Relaxed structures from a DFT study of the aqueous equilibrium [Sb(OH)6]⁻ + C4H6O6 ⇌ [Sb(C4H4O6)(OH)4]⁻ + 2 H2O; ligand, in any protonation state: L-tartrate

They can include metastable forms and fragments. Learned potentials proposed many of the starting structures.

A dissolved species (4 C, 8 H, 10 O and 1 Sb atoms, charge -1, singlet), relaxed in B3LYP-D4 in a continuum of water:
23
pbc="F F F"
Sb 1.461 0.191 -0.92
O -0.299 -0.277 -2.007
C -1.412 0.049 -1.42
O -2.519 -0.13 -1.917
C -1.266 0.677 -0.019
O 0.068 0.994 0.29
C -1.869 -0.278 1.031
O -1.307 -1.572 1.034
C -1.766 0.36 2.423
O -2.169 1.478 2.682
O -1.219 -0.415 3.349
H -1.874 1.596 -0.024
H -2.948 -0.372 0.823
O 1.544 1.946 -1.884
O 2.979 0.639 0.277
O 2.408 -0.771 -2.385
O 1.234 -1.514 0.144
H -0.352 -1.567 0.75
H -0.991 -1.271 2.92
H 2.156 1.877 -2.635
H 3.334 1.512 0.04
H 3.349 -0.865 -2.157
H 1.458 -2.29 -0.396

A dissolved species (4 C, 6 H, 9 O and 1 Sb atoms, charge -1, singlet), relaxed in B3LYP-D4 in a continuum of water:
20
pbc="F F F"
Sb -0.046 -1.463 0.212
O 1.398 -0.175 -0.649
C 1.326 1.109 -0.864
O 2.323 1.791 -1.079
C -0.052 1.787 -0.905
O 0.064 3.165 -0.653
C -1.103 1.146 0.032
O -1.408 -0.144 -0.444
C -0.598 1.073 1.484
O -0.057 -0.075 1.805
O -0.668 2.023 2.253
H -0.432 1.601 -1.929
H -2.01 1.769 0.013
O -1.34 -2.537 1.265
O -0.19 -2.468 -1.482
O 1.578 -2.32 0.942
H 0.976 3.424 -0.879
H -1.481 -3.399 0.836
H 0.401 -3.24 -1.467
H 1.318 -3.067 1.508

A dissolved species (4 C, 8 H, 10 O and 1 Sb atoms, charge -1, singlet), relaxed in B3LYP-D4 in a continuum of water:
23
pbc="F F F"
Sb 1.261 -1.133 0.555
O 1.608 0.9 0.879
C 0.533 1.64 0.966
O 0.57 2.848 1.158
C -0.804 0.892 0.815
O -0.621 -0.505 0.736
C -1.595 1.413 -0.395
O -0.922 1.142 -1.624
C -3.011 0.783 -0.457
O -3.295 0.22 -1.549
O -3.746 0.901 0.549
H -1.386 1.138 1.719
H -1.72 2.502 -0.275
O 1.035 -0.573 -1.579
O 3.193 -1.208 0.161
O 1.371 -1.602 2.466
O 0.737 -2.954 0.018
H -1.619 0.692 -2.16
H 0.563 -2.996 -0.938
H 2.267 -1.91 2.689
H 3.437 -2.115 -0.095
H 0.295 0.115 -1.687
H 1.849 -0.191 -1.952

A dissolved species (4 C, 8 H, 10 O and 1 Sb atoms, charge -1, singlet), relaxed in B3LYP-D4 in a continuum of water:
23
pbc="F F F"
Sb 1.423 0.211 -0.984
O -0.306 -0.369 -2.073
C -1.444 -0.071 -1.519
O -2.533 -0.3 -2.038
C -1.347 0.581 -0.128
O -0.036 0.987 0.172
C -1.877 -0.426 0.928
O -1.336 -1.714 0.805
C -1.669 0.207 2.305
O -2.268 1.204 2.664
O -0.773 -0.422 3.057
H -2.013 1.459 -0.133
H -2.967 -0.507 0.795
O 1.472 1.955 -1.959
O 2.844 0.711 0.314
O 2.544 -0.569 -2.434
O 1.249 -1.582 -0.066
H -0.361 -1.683 0.643
H -0.679 0.041 3.912
H 2.133 1.925 -2.67
H 3.239 1.562 0.062
H 2.741 -1.499 -2.235
H 1.962 -1.701 0.582

A dissolved species with 12 outer waters (4 C, 32 H, 22 O and 1 Sb atoms, charge -1, singlet), relaxed in B3LYP-D4 in a continuum of water:
59
pbc="F F F"
Sb 0.196 0.745 -0.133
O -1.507 0.278 -1.348
C -2.645 0.316 -0.724
O -3.721 0.087 -1.276
C -2.579 0.658 0.774
O -1.298 1.077 1.172
C -3.032 -0.569 1.6
O -2.342 -1.745 1.273
C -2.942 -0.188 3.085
O -3.541 0.787 3.514
O -2.207 -0.927 3.889
H -3.304 1.471 0.94
H -4.102 -0.736 1.402
O 0.021 2.639 -0.727
O 1.559 1.135 1.265
O 1.449 0.395 -1.647
O 0.195 -1.18 0.437
H -1.39 -1.561 1.075
H -1.803 -1.775 3.514
H 0.329 2.789 -1.655
H 1.935 2.04 1.13
H 1.997 -0.423 -1.514
H 0.302 -1.811 -0.326
O -6.157 0.558 0.016
H -6.732 0.903 -0.683
H -5.297 0.391 -0.43
O 3.103 -1.737 -1.261
H 3.35 -1.466 -0.335
H 3.916 -1.685 -1.785
O 0.59 -2.934 -1.593
H 1.527 -2.658 -1.658
H 0.122 -2.48 -2.334
O 0.86 0.363 3.821
H 1.049 0.736 2.928
H -0.107 0.291 3.862
O 3.536 -0.827 1.255
H 2.917 -0.06 1.225
H 3.056 -1.456 1.83
O -0.966 -3.205 3.553
H -0.065 -2.928 3.243
H -1.296 -3.797 2.86
O -0.938 -1.533 -3.452
H -1.306 -0.967 -2.744
H -0.354 -0.907 -3.933
O 2.355 3.682 0.457
H 2.903 3.343 -0.283
H 1.449 3.608 0.086
O 1.386 -2.132 2.681
H 0.981 -1.831 1.828
H 1.295 -1.327 3.242
O 0.994 3.283 -3.271
H 0.831 2.462 -3.781
H 1.915 3.172 -2.955
O 3.306 2.426 -1.864
H 4.165 2.094 -2.162
H 2.727 1.631 -1.763
O 0.747 0.6 -4.239
H 1.523 0.392 -4.782
H 1.046 0.49 -3.299

A dissolved species with 12 outer waters (4 C, 30 H, 21 O and 1 Sb atoms, charge -1, singlet), relaxed in B3LYP-D4 in a continuum of water:
56
pbc="F F F"
Sb -0.849 0.239 -0.42
O 0.599 1.671 -0.949
C 0.474 2.968 -0.982
O 1.443 3.718 -0.927
C -0.924 3.579 -1.157
O -0.918 4.935 -0.784
C -2.055 2.791 -0.446
O -2.204 1.553 -1.101
C -1.771 2.553 1.049
O -1.186 1.415 1.305
O -2.051 3.369 1.921
H -1.151 3.474 -2.235
H -2.987 3.367 -0.534
O -2.219 -1.043 0.242
O -0.623 -0.589 -2.196
O 0.688 -0.597 0.471
H 0.012 5.225 -0.746
H -2.097 -1.906 -0.225
H -0.794 -1.558 -2.121
H 0.43 -1.315 1.12
O 2.176 -1.302 3.902
H 2.971 -1.834 4.061
H 2.452 -0.617 3.239
O 0.826 -4.031 0.037
H 1.532 -3.461 -0.347
H 0.639 -3.605 0.903
O 0.292 -2.509 2.315
H 0.954 -2.158 2.961
H -0.601 -2.293 2.675
O 2.934 -1.692 -3.55
H 2.65 -2.474 -4.047
H 2.299 -0.978 -3.812
O -1.329 -3.132 -1.331
H -0.555 -3.549 -0.862
H -1.802 -3.849 -1.779
O 1.146 0.31 -4.04
H 0.46 0.018 -3.389
H 0.706 0.284 -4.903
O 2.737 0.531 1.937
H 1.963 0.274 1.387
H 3.5 0.134 1.457
O -2.965 5.875 0.969
H -2.808 5.031 1.441
H -2.313 5.802 0.246
O 2.617 -2.053 -0.847
H 1.915 -1.44 -0.528
H 2.686 -1.919 -1.824
O 4.691 -0.794 0.432
H 5.184 -1.448 0.952
H 4.008 -1.318 -0.058
O -2.242 -1.65 2.923
H -2.311 -1.399 1.971
H -2.919 -2.331 3.053
O -4.692 0.107 0.82
H -4.79 -0.076 1.766
H -3.832 -0.303 0.581
